Simulation summary

At the r2SCAN+rVV10 level, Cu2ZnGeTe3S(10-1) (space group No. 8) (top layer Cu2Zn, then Te and, on the other side, top layer Ge, then Te2S) shows a mean surface energy γ of 0.53 J m-2 and a mean tensile surface stress τ (in-plane average) of 0.9 N/m.
According to DFT-r2SCAN, PtCu2Zn(001) (space group No. 123) (top layer PtZn, then 2 Cu and, on the other side, top layer 2 Cu, then PtZn) has a mean surface energy γ of 1.77 J m-2 and a mean tensile surface stress τ (in-plane average) of 1.7 N/m.
At the DFT-r2SCAN level, Cu2ZnSiTeS3(110) (space group No. 8) (top layer half a layer of Zn, then Te and, on the other side, top layer half a layer of Zn, then S) shows a mean surface energy γ of 0.44 J m-2 and a mean tensile surface stress τ (in-plane average) of 0.5 N/m.
According to DFT-r2SCAN, Pd7Se4(010) (space group No. 18) (top layer Pd, then PdSe2 and, on the other side, top layer Pd, then PdSe) has a mean surface energy γ of 0.93 J m-2 and a mean tensile surface stress τ (in-plane average) of 1.3 N/m.
According to r2SCAN+U, Sr2TaMoO6(110) (space group No. 87) (top layer O, then TaMoO2 and, on the other side, top layer Sr2O2, then O) has a mean surface energy γ of 1.35 J m-2, an unoccupied surface-state depth (Ec − Ess) of 0.20 eV and a mean tensile surface stress τ (in-plane average) of 1.1 N/m.
According to DFT-r2SCAN, Zr4RhIr(110) (space group No. 97) (top layer half a layer of Zr, then Zr) has a mean surface energy γ of 1.87 J m-2 and a mean tensile surface stress τ (in-plane average) of 1.2 N/m.
According to DFT-r2SCAN, Ba2Cu2O5(011) (space group No. 33) (top layer Ba, then O) has a mean surface energy γ of 0.66 J m-2 and a mean tensile surface stress τ (in-plane average) of 0.6 N/m.
At the DFT-r2SCAN level, the (110) surface of Pd5B2 (space group C2/c) (ending in PdB over Pd and, on the other side, ending in 2 Pd over PdB) shows a mean surface energy γ of 1.72 J m-2 and a mean tensile surface stress τ (in-plane average) of 1.1 N/m.
At the DFT-r2SCAN level, the (001) surface of La3Au4Zn4 (space group Immm) (ending in La over 2 Zn and, on the other side, ending in LaAu2 over La) shows a mean surface energy γ of 1.04 J m-2 and a mean tensile surface stress τ (in-plane average) of 0.6 N/m.
At the r2SCAN+rVV10 level, the (111) surface of rock-salt YTe (space group Fm-3m) (ending in Y over Te and, on the other side, ending in Te over Y) shows a mean surface energy γ of 1.06 J m-2 and a mean tensile surface stress τ (in-plane average) of 0.8 N/m.
According to DFT-r2SCAN, the (211) surface of HfZrO4 (space group I41md) (ending in O over Hf, O, O and Hf and, on the other side, ending in O over Zr, O, O and Zr) has a mean surface energy γ of 1.64 J m-2, an unoccupied surface-state depth (Ec − Ess) of 0.21 eV and a mean tensile surface stress τ (in-plane average) of -0.4 N/m.
According to DFT-r2SCAN, CdPd3O4(110) (space group No. 223) (top layer Pd, then CdO2 and, on the other side, top layer PdO2, then Pd) has a mean surface energy γ of 1.66 J m-2 and a mean tensile surface stress τ (in-plane average) of -0.2 N/m.